* tetragonal P4mm KNbO3(001) slab between two Ru-terminated RuAl(001) contacts held at the same potential, 16 cation planes thick, ending in NbO2 below and KO above, CsCl-type RuAl strained to fit the film, abrupt single-domain model, polarized away from the top interface: spin-polarized r2SCAN+rVV10 on geometries relaxed without spin (remark: the same calculation in HSE06 missed its lab check; the electrode is strained by up to 5.8%; sensitive to the k-mesh; carriers spilled into the film in r2SCAN+rVV10, so barriers and fields reflect a pinned band edge, not the interface) EC − EF at the interface that the polarisation points away from 0.10 eV, electron Schottky barrier height with polarization pointing toward the interface -0.37 eV, hole barrier Φh at the interface with negative bound polarization charge 1.88 eV, p-type Schottky barrier with polarisation pointing towards the interface 2.35 eV
* Mo2N (space group I41/amd), Sb on N's site: PBEsol on r2SCAN geometries (remark: not checked against measurements; the host's order may not be its lowest; the perfect host can distort, which makes this less sure) defect formation energy of dissolved Sb, chemical potentials set by bulk Sb and N2 8.59 eV
* zinc-blende ZnS(110), with one H2S for each top Zn, a third of them split into SH and H, band of the rock of SH2 bonded to Zn (mixed with the wag of SH2 bonded to Zn; the higher in wavenumber of 2 such; one mode per cell) at the reacting site after the step S-H* + HfCl4 → S-HfCl3* + HCl, 1.2 nm² cell: DFT (PBEsol) (remark: not checked against measurements; the product may have lower forms; rough, from few k-points) IIR per cell (in-plane, x + y) 8.5 km/mol
* HCO adsorbed on Mo(110) precovered with 4.5 N(CH3)2 per nm², 1.12 nm² cell: optB88-vdW//rev-vdW-DF2 (remark: the same calculation in rev-vdW-DF2 missed its lab check on clean surfaces) formation energy taking CH4(g), H2O(g) and H2(g) as reference states 0.63 eV, adsorption energy relative to that on the clean surface (positive = destabilized) 0.48 eV
* interfacial Si dangling bond (O₂Si back-bonds) at the Si(110)/SiO2 interface, 1.4 Å into the amorphous SiO2 from interface 1, total charge 0, reaction: among the atoms of Si• + H2S, a step that breaks S-H and forms Si-H: HISS + transition-state theory with a kT/h prefactor (remark: one path at one site in one model; a more direct path may be much lower; the products have a lower arrangement; not checked against measurements) log10 of the ZPE-corrected reverse rate constant in s⁻¹ at 125 °C 7.8, log10 of the ZPE-corrected reverse rate constant in s⁻¹ at 400 °C 10.1
* sapphire (Al2O3), rhenium on the aluminum site, charge +4, atom: O with 1 Re at 1.82 Å and 3 Al at 1.96 to 2.21 Å, 1.8 Å from the defect: PBEsol ΔSCF on r2SCAN geometries (remark: such values missed their lab check; less sure, as charge may have moved towards the hole) O 1s core-level shift relative to the perfect crystal 2.63 eV
* the aqueous cleavage of the Ge-Ge bond of GeH(GeH3)(OH)-GeH3 (a cluster model of germanium) by HF with H3O⁺, 3 further explicit waters, etchant at 1 mol/L, its parts already together, associative path: LC-ωPBE-D3(BJ)/SMD//B3LYP-D4 (remark: this method missed its lab check; ωB97M-V's barriers for Ge and SiGe are far above those from measured etch rates) ΔG‡(25 °C, largest rise from reactants or any earlier minimum) 157.7 kJ mol⁻¹, decadic logarithm of the Eyring–Polanyi rate per bond in s⁻¹ at 25 °C with the pre-formed etchant complex at 1 mol dm⁻³ -14.8
* Ge vacancy near the relaxed Si0.25Ge0.75(001)/SiO2 interface, interface 2, 2.1 Å on the Si0.25Ge0.75 side, 2 Ge + 2 Si coordination at the site, EF = EV of Si0.25Ge0.75, vs. Ge: HISS (remark: one site in one model; the carrier is trapped on other atoms nearby; not converged with the cell's size; not checked against measurements) formation energy of the defect with charge q = -1 3.68 eV, formation energy of the defect with charge q = -2 4.49 eV
* ZnSe, silicon on the selenium site, 1×10^20 uncharged defects per cm³, each with 2 unpaired electrons: r2SCAN + T-matrix and Boltzmann transport (remark: this method missed its lab check; leaves out scattering by the defect's spin or reorientation; rough, as its electronic state depends on the k-points) ⟨τph-def⁻¹⟩ at 0.5 THz (mass difference only) 0.010 ns⁻¹, ⟨τph-def⁻¹⟩ at 1 THz (mass difference only) 0.18 ns⁻¹, ⟨τph-def⁻¹⟩ at 1.5 THz (mass difference only) 1.1 ns⁻¹, ⟨τph-def⁻¹⟩ at 2 THz (mass difference only) 5.5 ns⁻¹, ⟨τph-def⁻¹⟩ at 3 THz (mass difference only) 14 ns⁻¹
* Ca-substituted GaN (P63mc, Ga-site dopant fraction 2.78%, dopant concentration 1.2×10²¹ cm⁻³), periodically doped with neutral impurities, r2SCAN cell parameters from before doping, excluding SOC: HSE06 on r2SCAN geometries (remark: not checked against measurements) supercell magnetic moment per dopant atom 1 Bohr magnetons, site-projected magnetic moment of Ca 0.04 Bohr magnetons, mag. moment on the atoms bonded to Ca 0.51 Bohr magnetons
* (100) surface of β-ZrF4 with one ZrF4 unit added, reaction Zr* + 4 F* + PEt3(g) → ZrF4(PEt3)(g) at the added Zr atom (originally bonded to 6 F), surface unit cell of 1.54 nm²: RPBE//r2SCAN+rVV10 (remark: not checked against measurements) ΔE_overall per atom removed -0.71 eV
* a-In–Ga–Zn–O with cation ratio In:Ga:Zn = 5:1:6, O atom (of those within 4 Å) whose 1s level changes most at an O vacancy (charge +2): r2SCAN with half a core hole (remark: such values missed their lab check; a learned potential made the glass; some sites aren't minima in HSE06; some sites include a lasting rearrangement of the glass) normalized first moment of the O K-edge XAS (528 to 548 eV, 1 eV broadening, aligned to the measured ZnO peak), averaged across the 3 sites with bonds to 2 In and 1 Zn 538.46 eV, centroid of the O K-edge X-ray absorption spectrum between 528 and 548 eV, broadened by 1 eV, aligned to the experimental peak of ZnO and averaged over the 3 sites where O is coordinated by 4 In 538.01 eV, center of gravity of the O K-edge absorption from 528 to 548 eV (mean of the 5 sites coordinated to 1 In, 1 Ga and 2 Zn, with 1 eV broadening, energy scale calibrated to the measured ZnO peak) 538.67 eV, normalized first moment of the O K-edge XAS (528 to 548 eV, 1 eV broadening, aligned to the measured ZnO peak), averaged across the 5 sites with bonds to 1 In and 3 Zn 538.67 eV, shift in the O K-edge absorption threshold from that of the same atom with no defect, average of 28 sites -0.38 eV, O K-edge XANES onset shift vs. the same atom without the defect (min of 28 sites) -1.14 eV
* SiC (space group P63mc), interstitial F at the Si core of the basal 30° Shockley partial, 4H polytype, Burgers vector 1/3⟨1-100⟩, line along ⟨11-20⟩, glide plane (0001), core structure: glide set, with its core atoms paired along the line, one defect per 12.3 Å of line: HSE06 on r2SCAN geometries (remark: not checked against measurements) ground-state charge of the core-segregated defect with EF at the middle of the band gap 1 e, most stable charge state in the bulk with the Fermi level at mid-gap -1 e, +1/0 charge-state transition energy at the dislocation core, referenced to the bulk valence band edge 1.87 eV, Fermi level above the bulk VBM at which the defect in the bulk changes between charge states +1 and -1 0.96 eV
* MoN (space group Pnma, No. 62), interstitial fluorine (F_i) diffusion: r2SCAN meta-GGA (remark: not checked against measurements; the small cell strains the saddle, raising its energy) activation energy for migration in the (100) plane neglecting zero-point energy 2.13 eV, ZPE-corrected diffusion barrier in the (100) plane 2.11 eV
* surface step CoCl2* + H* → CoCl* + HCl* on the Al/Co-terminated CoAl(110) surface at a preadsorbed H coverage of 6.6 nm⁻², 0.91 nm² surface supercell: optB88-vdW//rev-vdW-DF2 (remark: this method puts whole depositions too far uphill) energy change of the surface reaction, each species adsorbed on its own 1.11 eV
* the reaction Ir(EtCp)(cod)* → Ir(cyclo[CCH2CH2CHCHCH2CH2CH])(EtCp)* + H* on Ir(111) precovered with 3.7 CO per nm², 1.61 nm² cell, cod: 1,5-cyclooctadiene: RPBE//rev-vdW-DF2 (remark: it binds differently on the clean surface) change in transition-state energy from the clean surface, with both energies relative to the gas 0.28 eV
* net reaction Ti(C6H6)2 (gas) + 9 AlH(CH3)2 (gas) ⟶ Al3Ti (solid) + 6 Al(CH3)3 (gas) + 2 C6H6 (gas) + 9/2 H2 (gas): r2SCAN+rVV10//rev-vdW-DF2 (remark: this method missed its lab check, putting depositions too far uphill) E_elec(products) − E_elec(reactants) -6.08 eV, Gibbs reaction energy at 200 °C, all gases at 1 bar each -6.41 eV, Gibbs reaction energy at 300 °C, all gases at 1 bar each -6.52 eV, Gibbs reaction energy at 400 °C, all gases at 1 bar each -6.63 eV
* substitutional nitrogen (N_O) with additional fluorine near the a-Al2O3/a-InGaZnO4 heterointerface, 0.2 Å from interface 1 on the amorphous InGaZnO4 side: HSE06 hybrid DFT (remark: one site in one model; its depth differs with its charge; this method missed its lab check) a_iso (14N, atom with the most spin, q = +5) 135.1 MHz
* Ta4N5 (space group I4/m, No. 87), O at a vacancy trap on the Ta sublattice, O coordinated by 3 Ta and 1 N, host N displaced from the lattice sites: r2SCAN+rVV10 on rescaled r2SCAN geometries (remark: not checked against measurements) vacancy trapping energy of interstitial oxygen neglecting zero-point energy (positive when trapping is favorable) 0.67 eV, O–vacancy binding energy (relative to interstitial O, positive for attraction, with r2SCAN ZPE correction) 0.70 eV
* CuAu-ordered GaAlAs2 (space group P-4m2), Pd on Al's site, an ordered alloy: r2SCAN with HSE06 band edges (remark: less sure for a partly filled d or f shell) (+1/0) charge transition level above the VBM 0.25 eV, (+1/0) charge transition level below the CBM 1.60 eV, (0/−1) charge transition level above the VBM 0.89 eV, (0/−1) charge transition level below the CBM 0.96 eV, (−1/−2) charge transition level above the VBM 1.45 eV, (−1/−2) charge transition level below the CBM 0.40 eV
* surface-fluorinated monoclinic HfO2(-111) (F areal density 18.3 nm⁻²), one impact of a neutral 25 eV Ar atom, impact at θi = 30°, aimed 1.02 Å off F lying 1.2 Å above the top and 1.97 Å off F lying 1.0 Å above the top, slab held at 0 K, depths counted downward from the highest host atom, negative above it: r2SCAN molecular dynamics (remark: the total energy wasn't well conserved; one trajectory, not a mean) kinetic energy of the substrate at t = 186.3 fs 9.28 eV, kinetic energy of the substrate at t = 437.8 fs 5.08 eV
* gaseous MgCp(NHtBu)⁻, doublet, anion of: (tert-butylamido)(cyclopentadienyl)magnesium: ωB97X-D3(BJ) (remark: the ion is at best metastable) shortest Mg–C bond length (central atom to ligand) 2.439 angstrom, maximum Mg–C distance (central atom to ligand) 2.482 angstrom, d(Mg–N) 1.963 angstrom, ∠Cp–Mg–N 135 degrees
* crystalline InAlP2 (P-4m2) with 3.4×10²⁰ cm⁻³ of Mg impurities at 3.12% In-site occupancy, ordered alloy, periodically repeated neutral dopants, lattice constants fixed at the undoped r2SCAN values, no SOC: r2SCAN meta-GGA (remark: not checked against measurements) change in VBM energy due to doping, with the host atom cores as reference 0.027 eV, VBM spectral weight 97 %, Mg character of the VBM 0.3 %, doping-induced conduction band edge shift (aligned at the host cores) 0.029 eV, unfolded spectral weight of the conduction band minimum 99 %, Mg character at the bottom of the conduction band 0.2 %
* bare MgO(100) modified by 2:1 F-for-O replacement (5.7/nm²), recoil ejection of Mg from the surface, Mg launched straight out along the surface normal, 1×Mg-O + 4×Mg-F bonds, 0.16 Å under the highest atom, A = 1.41 nm², T = 0 K: r2SCAN molecular dynamics (remark: not checked against measurements) threshold recoil energy 13.1 eV, ratio of the threshold recoil energy Tth to the fixed-atom removal energy E_rem 1.10
* (Ca, Hf)-codoped Al0.75Sc0.25N in the rocksalt structure (4.17% and 4.17% of cation sites, respectively), stress-free, Al32Sc12Hf2Ca2N48 SQS supercell, one configuration: HSE06 on r2SCAN+rVV10 geometries (remark: the same calculation in r2SCAN+rVV10 missed its lab check) energy difference from the wurtzite phase, E − E_wurtzite 150.3 meV per formula unit
* reaction Sc(acac)3* → Sc(CH3C(O)CHC(CH2)O)(acac)2* + H* on Al/Sc-terminated Al3Sc(111) precovered with 6.9 H per nm², 2.03 nm² cell, acac: acetylacetonate: r2SCAN+rVV10//rev-vdW-DF2 (remark: the same calculation in rev-vdW-DF2 missed its lab check on clean surfaces' barriers; the search may have missed a lower arrangement of the layer) forward barrier Ea,fwd, referenced to the adsorbed reactant 1.00 eV, change in transition-state energy from the clean surface, with both energies relative to the gas 1.11 eV
* amorphous In-Zn oxide (In:Zn = 1:3), O atom (bonded to 1 In and 3 Zn; 2.87 Å from the defect) at an O vacancy holding one H (charge +1; as H on metal; the missing O was bonded to 4 Zn; nearest metals Zn at 1.9 Å, Zn at 2.0 Å, Zn at 2.1 Å, Zn at 2.7 Å and Zn at 3.4 Å): r2SCAN meta-GGA (remark: such values missed their lab check; a learned potential made the glass; the sign means little, as η is near 1) nuclear quadrupole coupling constant C_Q of ¹⁷O 2.37 MHz, electric field gradient asymmetry parameter 0.93
* glassy GeSe, reaction Ge-Se + NH3 → Ge-NH2 + H-Se of one molecule with one Ge-Se bond, for a representative 2.4 Å Ge–Se bond, attacked Ge coordinated by 2 Se and 2 Ge, leaving Se by 2 Ge, Ge–Se–Ge angle 96°: r2SCAN+rVV10 (remark: this method missed its lab check on reaction energies; a learned potential made the glass; other bonds change too; the attacked bond doesn't fully break) free energy change of the reaction at 25 °C with every gaseous species at 1 bar 1.74 eV, free energy change of the reaction at 400 °C with every gaseous species at 1 bar 2.35 eV, free energy change of the reaction at 900 °C with every gaseous species at 1 bar 3.12 eV
* hydroxylated wurtzite ZnO(10-10), with 3.0 terminal OH, 3.0 bridging OH and 3.0 H2O per nm², surface Zn atom (bonded to 3 O, and to 3 F of the adsorbate; 1.5 Å below the adsorbate-free surface's top heavy atom) beside reacted MoF6 (turned into F6MoO (with O from the slab, on Zn)), coverage 0.75 per nm²: r2SCAN ΔSCF on r2SCAN+rVV10 geometries (remark: its lab check passed, but had no case like this; its calibration, in a metal, may not carry over; other products may be lower) Zn 2p3/2 BE (vs. E_vac of the adsorbate-free surface, one-point calibration to experiment) 1025.94 eV
* the reaction NiCp(NO)* → Ni(Cp)* + NO* on Si-terminated NiSi2(111) precovered with 2.6 N(CH3)2 per nm², 1.15 nm² cell: harmonic transition-state theory on r2SCAN+rVV10//rev-vdW-DF2 (remark: the same calculation in rev-vdW-DF2 missed its lab check on clean surfaces' barriers; may be too fast, as any rise to the separated fragments isn't counted) log10 of the forward rate constant in s⁻¹ at 200 °C 9.4, log10 of the forward rate constant in s⁻¹ at 300 °C 9.9, log10 of the forward rate constant in s⁻¹ at 400 °C 10.3, common logarithm of the reaction probability per surface collision from the gas phase at 300 °C, layer blocking not included 0.0
* a-In–Ga–Zn–O with cation ratio In:Ga:Zn = 1:1:2, O atom (bonded to 2 In and 2 Zn; 2.86 Å from the defect) at an O vacancy (charge 0; the missing O was bonded to 2 In, 1 Ga and 1 Zn; nearest metals Ga at 1.6 Å, In at 1.9 Å, Zn at 2.3 Å, In at 2.7 Å and Ga at 3.0 Å): r2SCAN meta-GGA (remark: not checked against measurements; a learned potential made the glass; includes a lasting rearrangement of the glass; with the core hole its sign may differ) initial-state O 1s core-level binding energy shift relative to the O average in the defect-free film -0.15 eV, ΔEB(O 1s, initial state) with respect to the same site in the defect-free cell 0.04 eV
* gas-phase dissociation Ge(OH)(iPr-amd) → Ge(iPr-amd) + OH, iPr-amd: N,N'-diisopropylacetamidinato: B2GP-PLYP-D3(BJ)//ωB97X-D3(BJ) (remark: not checked against measurements) bond dissociation energy (BDE) at 0 K 4.12 eV